Crystal & Symmetry & System & Functional & Remark & Result \\
\hline
hexagonal La$_{2}$O$_{3}$ & P-3m1 & antimony on the lanthanum site, μ$_{tot}$(q = +2) = 0 μB, μ$_{tot}$(q = +1) = 1 μB, q = +2 in a metastable atomic configuration & DD-r2SCAN & one charge is never the lowest (negative U) & configuration-coordinate difference ΔQ between the q = +2 and q = +1 equilibrium geometries 4.28 amu^½ Å; largest single-atom relaxation between charge states +2 and +1 0.37 Å \\
ordered Hf$_{0.5}$Zr$_{0.5}$O$_{2}$ & Pc & oxygen vacancy complexed with interstitial hydrogen, on the O sublattice with 1 Hf and 2 Zr neighbours, average bond length 2.11 Å, total magnetization 1 μB for q = -2 and 0 μB for q = -3 & DD-r2SCAN & - & configuration-coordinate difference ΔQ between the q = -2 and q = -3 equilibrium geometries 3.98 amu^½ Å; largest single-atom relaxation between charge states -2 and -3 0.38 Å \\
diamond cubic Si & - & substitutional germanium complexed with interstitial silicon, total magnetization (μB): 0 for q = +2, 1 for q = +1 & DD-r2SCAN & one charge is never the lowest (negative U) & configuration-coordinate difference ΔQ between the q = +2 and q = +1 equilibrium geometries 3.06 amu^½ Å; largest single-atom relaxation between charge states +2 and +1 0.51 Å \\
monoclinic O$_{2}$Zr & - & arsenic on the oxygen site, on O bonded to 3 Zr at 2.09 Å on average, magnetization 1 μB per cell at charge +6 and 0 μB per cell at charge +5, not the lowest-energy form at charge +6 & r²SCAN & it has rearranged away from the named sites; one charge is never the lowest (negative U); an unsure charge correction; one charge would lose its carrier to a band & configuration-coordinate difference ΔQ between the q = +6 and q = +5 equilibrium geometries 2.27 amu^½ Å; largest single-atom relaxation between charge states +6 and +5 0.14 Å \\
wurtzite AlN & P6$_{3}$mc & technetium on the aluminum site, total magnetization (μB): 1 for q = +1, 0 for q = 0 & DD-r2SCAN & - & configuration-coordinate difference ΔQ between the q = +1 and q = 0 equilibrium geometries 1.31 amu^½ Å; largest single-atom relaxation between charge states +1 and 0 0.11 Å \\
anatase TiO2 & I41/amd & Zn on Ti's site, net spin 2 μB at charge +2 and 1 μB at charge +1 & HSE & the same atoms are lower as another defect & configuration-coordinate difference ΔQ between the q = +2 and q = +1 equilibrium geometries 2.28 amu^½ Å; largest single-atom relaxation between charge states +2 and +1 0.16 Å \\
Zn on Hf's site near the interface of amorphous HfO2 on amorphous InGaZn4O7 & - & 1.9 Å into the amorphous HfO2 from interface 2, at a site bonded to 8 O & HSE & one site in one model; one charge is only metastable; involves a charge at which the stack's own anions bond to each other; not converged with the cell's size; a charge may be bound only by the small cell; this method missed its lab check; includes rebonding & configuration-coordinate difference ΔQ between the 0 and -1 charge states 6.5 amu^½ Å \\
beta-N$_{4}$Si$_{3}$ & - & titanium on the silicon site complexed with a nitrogen vacancy, on N bonded to 3 Si at 1.73 Å on average, magnetization 0 μB per cell at charge +3 and 1 μB per cell at charge +2, not the lowest-energy form at charge +2 & r²SCAN & it has rearranged away from the named sites; one charge is never the lowest (negative U) & configuration-coordinate difference ΔQ between the q = +3 and q = +2 equilibrium geometries 1.60 amu^½ Å; largest single-atom relaxation between charge states +3 and +2 0.19 Å \\
GaInO$_{4}$Zn & P2/m & nitrogen on the oxygen site complexed with interstitial hydrogen, ordered-cation cell, O site, neighbours 2 Ga + 2 Zn, d$_{avg}$ = 2.03 Å, M = 1 μB (q = +1), M = 0 μB (q = 0), metastable at q = +1 & HSE & one charge is never the lowest (negative U); the pair isn't bound at some charges & configuration-coordinate difference ΔQ between the q = +1 and q = 0 equilibrium geometries 1.90 amu^½ Å; largest single-atom relaxation between charge states +1 and 0 0.14 Å \\
wurtzite GaN & - & iron on the gallium site complexed with a nitrogen vacancy, total magnetization (μB): 5 for q = +1, 4 for q = 0 & DD-r2SCAN & - & configuration-coordinate difference ΔQ between the q = +1 and q = 0 equilibrium geometries 1.74 amu^½ Å; largest single-atom relaxation between charge states +1 and 0 0.15 Å \\
monoclinic HfO$_{2}$ & - & silicon on the hafnium site complexed with silicon on the hafnium site, total magnetization (μB): 1 for q = +1, 0 for q = 0 & DD-r2SCAN & - & configuration-coordinate difference ΔQ between the q = +1 and q = 0 equilibrium geometries 3.64 amu^½ Å; largest single-atom relaxation between charge states +1 and 0 0.25 Å \\
O vacancy near the a-Al$_{2}$O$_{3}$/monolayer-WSe$_{2}$ interface & - & 5.5 Å deep in the a-Al$_{2}$O$_{3}$ layer measured from interface 2, bonded to 3 Al & HSE06+D3(BJ) & one site in one model; a metastable level; this method missed its lab check; includes rebonding & configuration-coordinate difference ΔQ between the +1 and 0 charge states 7.3 amu^½ Å \\
α-quartz O$_{2}$Si & - & carbon on the silicon site complexed with an oxygen vacancy, μ$_{tot}$(q = 0) = 0 μB, μ$_{tot}$(q = -1) = 1 μB, q = -1 in a metastable atomic configuration & HISS & - & configuration-coordinate difference ΔQ between the q = 0 and q = -1 equilibrium geometries 5.19 amu^½ Å; largest single-atom relaxation between charge states 0 and -1 0.58 Å \\
4H-SiC & P63mc & vacancy of C next to interstitial H, on the hexagonal site of C, net spin 0 μB at charge +3 and 1 μB at charge +2, in a metastable form at charge +3 & DD-r2SCAN & one charge is never the lowest (negative U) & configuration-coordinate difference ΔQ between the q = +3 and q = +2 equilibrium geometries 1.43 amu^½ Å; largest single-atom relaxation between charge states +3 and +2 0.74 Å \\
O interstitial near the amorphous Hf$_{0.5}$Zr$_{0.5}$O$_{2}$/amorphous SiO$_{2}$ interface & - & host a-Hf$_{0.5}$Zr$_{0.5}$O$_{2}$, depth from interface 2: 5.8 Å, bonded neighbors: 2 O at q = +2, 1 Hf and 2 Zr at q = -2 & HSE & one site in one model; its depth differs with its charge; this method missed its lab check; includes rebonding & configuration-coordinate difference ΔQ between the +2 and 0 charge states 21.7 amu^½ Å \\
BN & F-43m & carbon on the boron site, total magnetization (μB): 1 for q = 0, 0 for q = -1 & DD-r2SCAN & one charge is never the lowest (negative U) & configuration-coordinate difference ΔQ between the q = 0 and q = -1 equilibrium geometries 2.26 amu^½ Å; largest single-atom relaxation between charge states 0 and -1 0.51 Å \\
alpha-Al2O3 & R-3c & Li on Al's site, net spin 2 μB at charge +2 and 1 μB at charge +1 & DD-r2SCAN & - & configuration-coordinate difference ΔQ between the q = +2 and q = +1 equilibrium geometries 1.64 amu^½ Å; largest single-atom relaxation between charge states +2 and +1 0.17 Å \\
zinc-blende Si$_{0.5}$Ge$_{0.5}$ & - & carbon on the silicon site complexed with a germanium vacancy, chemically ordered alloy, total spin moment of 1 μ_B in the -1 charge state and 0 μ_B in the -2 charge state & r²SCAN & the same atoms are lower as another defect & configuration-coordinate difference ΔQ between the q = -1 and q = -2 equilibrium geometries 1.47 amu^½ Å; largest single-atom relaxation between charge states -1 and -2 0.20 Å \\
zinc-blende GaP & F-43m & Os on Ga's site, net spin 2 μB at charge -1 and 3 μB at charge -2 & HSE & the spin is unsure & configuration-coordinate difference ΔQ between the q = -1 and q = -2 equilibrium geometries 1.89 amu^½ Å; largest single-atom relaxation between charge states -1 and -2 0.10 Å \\
rutile O$_{2}$Sn & P4$_{2}$/mnm & copper on the tin site, total magnetization (μB): 3 for q = 0, 2 for q = -1 & HSE & the spin is unsure & configuration-coordinate difference ΔQ between the q = 0 and q = -1 equilibrium geometries 2.65 amu^½ Å; largest single-atom relaxation between charge states 0 and -1 0.14 Å \\
N$_{2}$OSi$_{2}$ & Cmc2$_{1}$ & fluorine on the oxygen site, total magnetization (μB): 0 for q = +1, 1 for q = 0 & r²SCAN & one charge is never the lowest (negative U) & configuration-coordinate difference ΔQ between the q = +1 and q = 0 equilibrium geometries 5.49 amu^½ Å; largest single-atom relaxation between charge states +1 and 0 0.96 Å \\
β-Ga$_{2}$O$_{3}$ & - & sulfur on the oxygen site complexed with an oxygen vacancy, first O site 3-coordinate by Ga, mean 1.91 Å, second O site 4-coordinate by Ga, mean 2.01 Å, spin-only moments 1 μB (charge +3) and 0 μB (charge +2) & HSE & one charge is never the lowest (negative U); the same atoms are lower as another defect; the pair isn't bound at some charges & configuration-coordinate difference ΔQ between the q = +3 and q = +2 equilibrium geometries 2.73 amu^½ Å; largest single-atom relaxation between charge states +3 and +2 0.30 Å \\